Computed values

the reaction Mo((CH3)3CN)2(N(CH3)2)2(g) + Si2H6(g) → MoSi2(s) + (CH3)3CNH2(g) + CH3C(CH2)CH3(g) + 2 CH3NCH2(g) + 2 H2(g) + NH3(g)
functional: RPBE//rev-vdW-DF2
remark: this method missed its lab check, putting depositions too far uphill
ΔE_elec of reaction: -0.86 eV
Gibbs free energy change at 200 °C for gaseous reactants and products each at 1 bar: -4.23 eV
Gibbs free energy change at 300 °C for gaseous reactants and products each at 1 bar: -4.90 eV
Gibbs free energy change at 400 °C for gaseous reactants and products each at 1 bar: -5.56 eV

reaction TaCl5(g) + 4/3 (CH3)2NNH2(g) → TaN(s) + CH3NCH2(g) + 2/3 HCN(g) + 5 HCl(g)
functional: optB88-vdW//rev-vdW-DF2
remark: this method missed its lab check, putting depositions too far uphill
ΔE_elec of reaction: 3.03 eV
Gibbs free energy change at 200 °C for gaseous reactants and products each at 1 bar: -0.43 eV
Gibbs free energy change at 300 °C for gaseous reactants and products each at 1 bar: -1.02 eV
Gibbs free energy change at 400 °C for gaseous reactants and products each at 1 bar: -1.61 eV

reaction Ir(EtCp)(cod)(g) + 9/2 CH3CH2OH(g) → Ir(s) + 9/2 CH3CHO(g) + 15/2 C2H4(g), cod: 1,5-cyclooctadiene
functional: optB88-vdW//rev-vdW-DF2
remark: this method missed its lab check, putting depositions too far uphill
ΔE_elec of reaction: 5.77 eV
Gibbs free energy change at 200 °C for gaseous reactants and products each at 1 bar: -0.67 eV
Gibbs free energy change at 300 °C for gaseous reactants and products each at 1 bar: -1.83 eV
Gibbs free energy change at 400 °C for gaseous reactants and products each at 1 bar: -2.98 eV

reaction MoHCp(CO)3(g) + 1/12 (CH3)3CNH2(g) → Mo(s) + 5/3 CH2CHCCH(g) + 1/12 CH3CN(g) + 3/2 CO2(g)
functional: optB88-vdW//rev-vdW-DF2
remark: this method missed its lab check, putting depositions too far uphill
ΔE_elec of reaction: 3.14 eV
Gibbs free energy change at 200 °C for gaseous reactants and products each at 1 bar: 1.39 eV
Gibbs free energy change at 300 °C for gaseous reactants and products each at 1 bar: 1.04 eV
Gibbs free energy change at 400 °C for gaseous reactants and products each at 1 bar: 0.69 eV

reaction 3/2 [RhCl3]2(g) + 17/2 SiH3N(CH3)2(g) → Rh3Si4(s) + 17/2 HN(CH3)2(g) + 9/2 SiCl2(g) + 17/2 H2(g)
functional: RPBE//rev-vdW-DF2
remark: this method missed its lab check, putting depositions too far uphill
ΔE_elec of reaction: -9.46 eV
Gibbs free energy change at 200 °C for gaseous reactants and products each at 1 bar: -16.02 eV
Gibbs free energy change at 300 °C for gaseous reactants and products each at 1 bar: -17.38 eV
Gibbs free energy change at 400 °C for gaseous reactants and products each at 1 bar: -18.72 eV

reaction Ru(EtCp)(dmpd)(g) + 4 CH3CH2OH(g) → Ru(s) + 4 CH3CHO(g) + 7 C2H4(g), dmpd: 2,4-dimethylpentadienyl
functional: r²SCAN+rVV10//rev-vdW-DF2
remark: this method missed its lab check, putting depositions too far uphill
ΔE_elec of reaction: 6.64 eV
Gibbs free energy change at 200 °C for gaseous reactants and products each at 1 bar: 0.93 eV
Gibbs free energy change at 300 °C for gaseous reactants and products each at 1 bar: -0.10 eV
Gibbs free energy change at 400 °C for gaseous reactants and products each at 1 bar: -1.12 eV

the reaction NiCl2(g) → Ni(s) + Cl2(g)
functional: rev-vdW-DF2
remark: this method missed its lab check, putting depositions too far uphill
ΔE_elec of reaction: 0.29 eV
Gibbs free energy change at 200 °C for gaseous reactants and products each at 1 bar: 0.48 eV
Gibbs free energy change at 300 °C for gaseous reactants and products each at 1 bar: 0.52 eV
Gibbs free energy change at 400 °C for gaseous reactants and products each at 1 bar: 0.56 eV

reaction Co(CO)3(NO)(g) + 2/3 Si3H8(g) → CoSi2(s) + 3 CO(g) + 8/3 H2(g) + NO(g)
functional: r²SCAN+rVV10//rev-vdW-DF2
remark: this method missed its lab check, putting depositions too far uphill
ΔE_elec of reaction: 1.87 eV
Gibbs free energy change at 200 °C for gaseous reactants and products each at 1 bar: -1.28 eV
Gibbs free energy change at 300 °C for gaseous reactants and products each at 1 bar: -1.87 eV
Gibbs free energy change at 400 °C for gaseous reactants and products each at 1 bar: -2.45 eV

reaction 4 RuAl(s) + RuH2(PF3)4(g) → 4 AlF3(s) + Ru2P(s) + 3 RuP(s) + H2(g)
functional: r²SCAN+rVV10//rev-vdW-DF2
remark: this method missed its lab check, putting depositions too far uphill
ΔE_elec of reaction: -20.15 eV
Gibbs free energy change at 200 °C for gaseous reactants and products each at 1 bar: -19.19 eV
Gibbs free energy change at 300 °C for gaseous reactants and products each at 1 bar: -18.98 eV
Gibbs free energy change at 400 °C for gaseous reactants and products each at 1 bar: -18.78 eV

reaction WCl6(g) + 5/3 Si3H8(g) → WSi2(s) + 3 SiCl2(g) + 20/3 H2(g), per WCl6 consumed
functional: r²SCAN+rVV10//rev-vdW-DF2
remark: this method missed its lab check, putting depositions too far uphill
ΔE_elec of reaction: -0.26 eV
Gibbs free energy change at 200 °C for gaseous reactants and products each at 1 bar: -4.69 eV
Gibbs free energy change at 300 °C for gaseous reactants and products each at 1 bar: -5.52 eV
Gibbs free energy change at 400 °C for gaseous reactants and products each at 1 bar: -6.35 eV

the reaction Ti(CH3CH(CH3)O)4(g) + 5 Al(CH3)3(g) → TiAl(s) + 4 Al(CH3CH(CH3)O)(CH3)2(g) + 7/3 CH3CCH(g) + 35/6 H2(g)
functional: RPBE//rev-vdW-DF2
remark: this method missed its lab check, putting depositions too far uphill
ΔE_elec of reaction: 6.67 eV
Gibbs free energy change at 200 °C for gaseous reactants and products each at 1 bar: 2.39 eV
Gibbs free energy change at 300 °C for gaseous reactants and products each at 1 bar: 1.69 eV
Gibbs free energy change at 400 °C for gaseous reactants and products each at 1 bar: 0.98 eV

reaction 5/2 TiAl(s) + TiF4(g) → 7/6 Ti3Al(s) + 4/3 AlF3(s)
functional: RPBE//rev-vdW-DF2
remark: this method missed its lab check, putting depositions too far uphill
ΔE_elec of reaction: -0.80 eV
Gibbs free energy change at 200 °C for gaseous reactants and products each at 1 bar: 0.34 eV
Gibbs free energy change at 300 °C for gaseous reactants and products each at 1 bar: 0.56 eV
Gibbs free energy change at 400 °C for gaseous reactants and products each at 1 bar: 0.78 eV

the reaction 3/2 RhSi(s) + SiH2Cl2(g) → 1/2 Rh3Si4(s) + 1/2 SiCl4(g) + H2(g)
functional: optB88-vdW//rev-vdW-DF2
remark: not checked against measurements
ΔE_elec of reaction: -0.06 eV
Gibbs free energy change at 200 °C for gaseous reactants and products each at 1 bar: -0.24 eV
Gibbs free energy change at 300 °C for gaseous reactants and products each at 1 bar: -0.27 eV
Gibbs free energy change at 400 °C for gaseous reactants and products each at 1 bar: -0.30 eV

the reaction 31/2 [NiCl2]2(g) + 55/4 SiH4(g) → Ni31Si12(s) + 7/4 SiCl4(g) + 55 HCl(g)
functional: RPBE//rev-vdW-DF2
remark: this method missed its lab check, putting depositions too far uphill
ΔE_elec of reaction: -44.19 eV
Gibbs free energy change at 200 °C for gaseous reactants and products each at 1 bar: -55.71 eV
Gibbs free energy change at 300 °C for gaseous reactants and products each at 1 bar: -58.01 eV
Gibbs free energy change at 400 °C for gaseous reactants and products each at 1 bar: -60.34 eV

reaction RhCl(PF3)2(g) + 1/3 Al(CH3)3(g) → Rh(s) + 1/3 AlCl3(g) + 2 PF3(g) + 1/2 C2H6(g)
functional: rev-vdW-DF2
remark: this method missed its lab check, putting depositions too far uphill
ΔE_elec of reaction: -1.43 eV
Gibbs free energy change at 200 °C for gaseous reactants and products each at 1 bar: -2.41 eV
Gibbs free energy change at 300 °C for gaseous reactants and products each at 1 bar: -2.60 eV
Gibbs free energy change at 400 °C for gaseous reactants and products each at 1 bar: -2.78 eV

reaction 3 Mo(N(CH3)2)4(g) + SiCl4(g) → Mo3Si(s) + 12 CH3NCH2(g) + 4 H2(g) + 4 HCl(g)
functional: r²SCAN+rVV10//rev-vdW-DF2
remark: this method missed its lab check, putting depositions too far uphill
ΔE_elec of reaction: 12.95 eV
Gibbs free energy change at 200 °C for gaseous reactants and products each at 1 bar: -0.37 eV
Gibbs free energy change at 300 °C for gaseous reactants and products each at 1 bar: -2.73 eV
Gibbs free energy change at 400 °C for gaseous reactants and products each at 1 bar: -5.09 eV

reaction RhH(PF3)4(g) + AlCl3(g) + H2(g) → RhAl(s) + 4 PF3(g) + 3 HCl(g)
functional: RPBE//rev-vdW-DF2
remark: this method missed its lab check, putting depositions too far uphill
ΔE_elec of reaction: 2.31 eV
Gibbs free energy change at 200 °C for gaseous reactants and products each at 1 bar: -0.79 eV
Gibbs free energy change at 300 °C for gaseous reactants and products each at 1 bar: -1.39 eV
Gibbs free energy change at 400 °C for gaseous reactants and products each at 1 bar: -1.97 eV

reaction Ru(CO)4(g) + 3 [AlH(CH3)2]2(g) → RuAl6(s) + 4 CO(g) + 3 H2(g) + 12 CH3(g)
functional: RPBE//rev-vdW-DF2
remark: this method missed its lab check, putting depositions too far uphill
ΔE_elec of reaction: 21.45 eV
Gibbs free energy change at 200 °C for gaseous reactants and products each at 1 bar: 10.49 eV
Gibbs free energy change at 300 °C for gaseous reactants and products each at 1 bar: 8.50 eV
Gibbs free energy change at 400 °C for gaseous reactants and products each at 1 bar: 6.54 eV

reaction 1/2 Rh(s) + N2O(g) → 1/2 RhO2(s) + N2(g)
functional: r²SCAN+rVV10//rev-vdW-DF2
remark: not checked against measurements
ΔE_elec of reaction: -1.93 eV
Gibbs free energy change at 200 °C for gaseous reactants and products each at 1 bar: -1.86 eV
Gibbs free energy change at 300 °C for gaseous reactants and products each at 1 bar: -1.84 eV
Gibbs free energy change at 400 °C for gaseous reactants and products each at 1 bar: -1.83 eV

reaction NiCp(NO)(g) + AlH(CH3)2(g) → NiAl(s) + CpH(g) + HCN(g) + CO(g) + 5/2 H2(g)
functional: optB88-vdW//rev-vdW-DF2
remark: this method missed its lab check, putting depositions too far uphill
ΔE_elec of reaction: -0.35 eV
Gibbs free energy change at 200 °C for gaseous reactants and products each at 1 bar: -2.76 eV
Gibbs free energy change at 300 °C for gaseous reactants and products each at 1 bar: -3.18 eV
Gibbs free energy change at 400 °C for gaseous reactants and products each at 1 bar: -3.60 eV

reaction Ni(CH2CHCH2)Cp(g) + SiH4(g) → NiSi(s) + CpH(g) + CH3CHCH2(g) + H2(g)
functional: RPBE//rev-vdW-DF2
remark: this method missed its lab check, putting depositions too far uphill
ΔE_elec of reaction: -2.03 eV
Gibbs free energy change at 200 °C for gaseous reactants and products each at 1 bar: -2.58 eV
Gibbs free energy change at 300 °C for gaseous reactants and products each at 1 bar: -2.72 eV
Gibbs free energy change at 400 °C for gaseous reactants and products each at 1 bar: -2.85 eV

reaction Pt(CH3)3Cp(g) + 1/2 Si2H6(g) → PtSi(s) + CpH(g) + 3/2 C2H4(g) + 5/2 H2(g)
functional: optB88-vdW//rev-vdW-DF2
remark: this method missed its lab check, putting depositions too far uphill
ΔE_elec of reaction: -1.28 eV
Gibbs free energy change at 200 °C for gaseous reactants and products each at 1 bar: -3.58 eV
Gibbs free energy change at 300 °C for gaseous reactants and products each at 1 bar: -3.99 eV
Gibbs free energy change at 400 °C for gaseous reactants and products each at 1 bar: -4.40 eV

reaction Ru(dmbd)(CO)3(g) + 2 [Al(CH3)2Cl]2(g) → RuAl2(s) + 2 Al(CH3)Cl2(g) + dmbd(g) + 3 CO(g) + 6 CH3(g), dmbd: 2,3-dimethylbutadiene
functional: RPBE//rev-vdW-DF2
remark: this method missed its lab check, putting depositions too far uphill
ΔE_elec of reaction: 12.67 eV
Gibbs free energy change at 200 °C for gaseous reactants and products each at 1 bar: 5.54 eV
Gibbs free energy change at 300 °C for gaseous reactants and products each at 1 bar: 4.23 eV
Gibbs free energy change at 400 °C for gaseous reactants and products each at 1 bar: 2.95 eV

reaction Ir(acac)3(g) + SiH2Cl2(g) → IrSi(s) + 3/2 CH3CHCH2(g) + 3 CH2CO(g) + 3/2 C2H4(g) + 3/2 CO2(g) + 2 HCl(g), acac: acetylacetonate
functional: r²SCAN+rVV10//rev-vdW-DF2
remark: this method missed its lab check, putting depositions too far uphill
ΔE_elec of reaction: 5.75 eV
Gibbs free energy change at 200 °C for gaseous reactants and products each at 1 bar: -0.74 eV
Gibbs free energy change at 300 °C for gaseous reactants and products each at 1 bar: -1.95 eV
Gibbs free energy change at 400 °C for gaseous reactants and products each at 1 bar: -3.15 eV

the reaction 3 TiSi(s) + SiCl4(g) → 2 TiSi2(s) + TiCl4(g)
functional: optB88-vdW//rev-vdW-DF2
remark: this method missed its lab check, putting depositions too far uphill
ΔE_elec of reaction: -0.42 eV
Gibbs free energy change at 200 °C for gaseous reactants and products each at 1 bar: -0.58 eV
Gibbs free energy change at 300 °C for gaseous reactants and products each at 1 bar: -0.61 eV
Gibbs free energy change at 400 °C for gaseous reactants and products each at 1 bar: -0.64 eV

the reaction ScCp3(g) + 6 [AlH(CH3)2]2(g) → Al3Sc(s) + 3 AlCp(g) + 6 Al(CH3)3(g) + 3 H2(g) + 6 CH4(g)
functional: rev-vdW-DF2
remark: this method missed its lab check, putting depositions too far uphill
ΔE_elec of reaction: 3.41 eV
Gibbs free energy change at 200 °C for gaseous reactants and products each at 1 bar: -3.58 eV
Gibbs free energy change at 300 °C for gaseous reactants and products each at 1 bar: -5.00 eV
Gibbs free energy change at 400 °C for gaseous reactants and products each at 1 bar: -6.40 eV

the reaction Co(iPr-dad)2(g) + 3/2 SiH3Cl(g) → CoSi(s) + 2 CH3CH(CH3)NCCHNC(CH3)CH3(g) + 1/2 SiHCl3(g) + 4 H2(g), iPr-dad: 1,4-diisopropyl-1,4-diazabutadiene
functional: rev-vdW-DF2
remark: this method missed its lab check, putting depositions too far uphill
ΔE_elec of reaction: 2.20 eV
Gibbs free energy change at 200 °C for gaseous reactants and products each at 1 bar: -1.22 eV
Gibbs free energy change at 300 °C for gaseous reactants and products each at 1 bar: -1.82 eV
Gibbs free energy change at 400 °C for gaseous reactants and products each at 1 bar: -2.41 eV

the reaction TaBr5(g) + 3/2 Si3H8(g) → TaSi2(s) + 5/2 SiBr2(g) + 6 H2(g)
functional: RPBE//rev-vdW-DF2
remark: this method missed its lab check, putting depositions too far uphill
ΔE_elec of reaction: 1.73 eV
Gibbs free energy change at 200 °C for gaseous reactants and products each at 1 bar: -1.93 eV
Gibbs free energy change at 300 °C for gaseous reactants and products each at 1 bar: -2.61 eV
Gibbs free energy change at 400 °C for gaseous reactants and products each at 1 bar: -3.30 eV

reaction IrCp(CO)2(g) + 4 AlH(CH3)2(g) → IrAl(s) + AlCp(g) + 2 Al(CH3)3(g) + 2 CO(g) + H2(g) + 2 CH4(g)
functional: r²SCAN+rVV10//rev-vdW-DF2
remark: this method missed its lab check, putting depositions too far uphill
ΔE_elec of reaction: -3.24 eV
Gibbs free energy change at 200 °C for gaseous reactants and products each at 1 bar: -4.45 eV
Gibbs free energy change at 300 °C for gaseous reactants and products each at 1 bar: -4.72 eV
Gibbs free energy change at 400 °C for gaseous reactants and products each at 1 bar: -4.99 eV

the reaction 3 AlH3(N(CH3)3)(g) + 1/2 [Cu(Me-amd)]2(g) → CuAl2(s) + AlH2(Me-amd)(g) + 3 N(CH3)3(g) + 7/2 H2(g), Me-amd: N,N'-dimethylacetamidinate
functional: RPBE//rev-vdW-DF2
remark: this method missed its lab check, putting depositions too far uphill
ΔE_elec of reaction: -2.11 eV
Gibbs free energy change at 200 °C for gaseous reactants and products each at 1 bar: -4.79 eV
Gibbs free energy change at 300 °C for gaseous reactants and products each at 1 bar: -5.31 eV
Gibbs free energy change at 400 °C for gaseous reactants and products each at 1 bar: -5.83 eV

the reaction NbCl5(g) + 13/4 SiH4(g) → NbSi2(s) + 5/4 SiCl4(g) + 13/2 H2(g)
functional: RPBE//rev-vdW-DF2
remark: this method missed its lab check, putting depositions too far uphill
ΔE_elec of reaction: -1.74 eV
Gibbs free energy change at 200 °C for gaseous reactants and products each at 1 bar: -3.47 eV
Gibbs free energy change at 300 °C for gaseous reactants and products each at 1 bar: -3.78 eV
Gibbs free energy change at 400 °C for gaseous reactants and products each at 1 bar: -4.12 eV

reaction Ti(CH3)2Cp2(g) + Si2H6(g) → TiSi2(s) + 2 CpH(g) + C2H4(g) + 3 H2(g)
functional: RPBE//rev-vdW-DF2
remark: this method missed its lab check, putting depositions too far uphill
ΔE_elec of reaction: 0.41 eV
Gibbs free energy change at 200 °C for gaseous reactants and products each at 1 bar: -2.19 eV
Gibbs free energy change at 300 °C for gaseous reactants and products each at 1 bar: -2.69 eV
Gibbs free energy change at 400 °C for gaseous reactants and products each at 1 bar: -3.18 eV